{"formula": "beta-gallium oxide", "case": "H_i–Ti_Ga pair, charge +1, spin 1/2, on the Ga site with 6 O at a mean 2.00 Å, about C1 symmetry, nucleus: Ga with 4 O at 1.83 to 1.86 Å, 3.33 Å from the atom with the most spin", "xc": "r²SCAN on HSE06 geometries", "remark": "the sign means little, as η is near 1", "e²qQ/h for ⁶⁹Ga [MHz]": -14.4}
{"formula": "wurtzite gallium nitride", "case": "N_Ga, charge -2, spin 1, about C1 symmetry, nucleus: Ga with 4 N at 1.91 to 1.93 Å, 1.91 Å from the atom with the most spin", "xc": "HSE06 hybrid DFT", "remark": "the state is in doubt; the ground state is unsure", "e²qQ/h for ⁶⁹Ga [MHz]": 26.9, "quadrupole asymmetry parameter": 0.43, "integrated spin magnetization in the atom's Voronoi volume [electrons]": 0.054, "N_s↑ − N_s↓ in the atom's PAW sphere [electrons]": 0.019, "spin-up minus spin-down p occupation in the atom's PAW sphere [electrons]": 0.040, "d-projected spin magnetization within the atom's PAW sphere [electrons]": 0.014}